DFT results

crystal	symmetry	theory	result
Ba3SnS4	Pmm2	DFT-HSE06	computed direct band gap 1.415 eV; shear modulus (VRH average) 19.02 GPa; polycrystalline Young's modulus (Hill) 49.35 GPa; ν (Hill average) 0.297; v_L (polycrystal) 3.883 km s⁻¹; transverse sound velocity v_t of the polycrystalline aggregate 2.086 km s⁻¹
BaMgZn2	Fm-3m	DFT-r2SCAN	D(E) averaged from about 0.2 eV below to about 0.2 eV above E_F 0.672 states/eV per atom; average Fermi velocity 4.173 10⁵ m/s; Drude plasma energy ħω_p averaged over directions 3.698 eV; (ρλ)_avg over directions 18.87 10⁻¹⁶ Ω m²